rock salt MgO, magnesium monovacancy adjacent to magnesium-site gallium (V_Mg–Ga_Mg), charge +1, spin 1, about C2v symmetry, nucleus: Mg with 6 O at 2.04 to 2.15 Å, 2.15 Å from the atom with the most spin, mean of 4 alike by r2SCAN on HSE06 geometries -> C_Q(²⁵Mg) 2.29 MHz, N↑ − N↓ in the atom's Voronoi cell -0.005 electrons